DFT results

Formula & Space group & System & Method & DOS near E$_F$ (about ±0.4 eV) [states/eV per atom] \\
\hline
ordered Zr$_{0.75}$Ti$_{0.25}$N & P4/mmm & - & r2SCAN meta-GGA & 0.373 \\
Nb2W2S5Se3 & P3m1 & As substituting for S (site 1 of 5), 1 in 15 & GFN1-xTB (tight binding) & 0.637 \\
MoSi$_5$C$_6$ & Cm & P$_{\mathrm{C}}$ (site 6 of 6), 1 out of 18 & GFN1-xTB (tight binding) & 0.171 \\
RuNbO$_4$ & Cmmm & - & DFT (PBEsol) & 0.655 \\